With DFT-r2SCAN, we obtain for Sc3Cu4Sn3 [P3m1] a formation energy of -0.49 eV atom⁻¹.
Calculations on Mn7Zr2S11 [C2/m] with r²SCAN+rVV10 yield a formation energy of -1.26 eV atom⁻¹.
With DFT-r2SCAN, we obtain for PbPtTe [P213] a formation energy of -0.42 eV atom⁻¹.
With r²SCAN+rVV10, we obtain for Ca2MnN3 [Immm] a formation energy of -0.69 eV atom⁻¹.
With DFT-PBEsol, we obtain for MnPt(CN)3 [C2/m] a formation energy of 0.27 eV atom⁻¹.
With DFT-r2SCAN, we obtain for BaAl2GeSi [I4mm] a formation energy of -0.42 eV atom⁻¹.
Calculations on NaBaAs [P63mc] with r²SCAN+rVV10 yield a formation energy of -1.03 eV atom⁻¹.
With r²SCAN+rVV10, we obtain for MnOF [Cmmm] a formation energy of -2.48 eV atom⁻¹.
With DFT-r2SCAN, we obtain for PdPb3 [Cmce] a formation energy of -0.18 eV atom⁻¹.
With DFT-r2SCAN, we obtain for Zr2Ti3Sb4Te [P-3m1] a formation energy of -0.68 eV atom⁻¹.
Calculations on TlInGeTe4 [I-4] with r²SCAN+rVV10 yield a formation energy of -0.24 eV atom⁻¹.
With DFT-PBE, we obtain for NaBaUTe3 [C2/m] a formation energy of -1.07 eV atom⁻¹.